crystal	space group	theory	result
Y3Si2O6Cl5	C2/m	r²SCAN	valence-band separation Ev1 − Ev2 0.01 eV
TiTaCrIr	No. 216	r²SCAN	optical reflectivity R at 450 nm 62 %; optical reflectivity R at 550 nm 61 %; optical reflectivity R at 633 nm 65 %; optical reflectivity R at 650 nm 65 %